Calculated properties

formula, symmetry, method, density [g/cm^3], energy relative to competing phases [meV per atom], E_coh [eV atom⁻¹]
AgReN2, P63/mmc, DFT (r2SCAN), 11.39, -11, 5.00